First-principles data

MACE-MPA-0 (machine-learned potential) gives a two-dimensional structure of In₂Ga₄Se₃S₃ a mixing enthalpy ΔH_mix with respect to In₂SeS and Ga₂SeS in the same 2D structure of 6.840 meV per atom.